DFT results

CoScVS4 (P4122) by r²SCAN+rVV10 -> magnetic moment 0.4 μB/atom
Th$_{2}$IrH$_{3}$O$_{2}$ (Immm, #71) by r²SCAN+rVV10 -> magnetic moment 0.0 μB/atom
Mn$_{2}$VF$_{6}$ (P$\bar{3}$1m, #162) by r²SCAN+U -> magnetic moment 0.8 μB/atom
Cu$_{4}$Si$_{3}$O$_{10}$ (I4$_{1}$/amd, #141) by r²SCAN+U -> magnetic moment 0.0 μB/atom
Bi$_{2}$PdB$_{8}$N$_{8}$ (R$\bar{3}$m, #166) by vdW-DF3-opt2 -> magnetic moment 0.0 μB/atom
LaCoInO$_{5}$ (Pbam, #55) by r²SCAN+U -> magnetic moment 0.0 μB/atom
Ba$_{2}$CeTaO$_{5}$N (I4mm, #107) by HSE06 -> magnetic moment 0.0 μB/atom
La$_{2}$ScGa (I4/mmm, #139) by r2SCAN -> magnetic moment 0.2 μB/atom